Calculated properties

Compound & Case & Functional & Remark & log₁₀(k$_f$ / s⁻¹) at 125 °C & log₁₀(k$_f$ / s⁻¹) at 400 °C \\
\hline
near-interface Si dangling bond with two O and one Si back-bonds at SiO$_2$ on Si(001) (model 2) & 0.9 Å into the amorphous SiO2 from interface 1, total charge 0, reaction: Si-F → bare Si + F in a nearby bond & RPBE + transition-state theory with a kT/h prefactor & one path at one site in one model; a route with other bond changes is lower; more than one step, with one saddle converged; not checked against measurements & -27.1 & -10.5 \\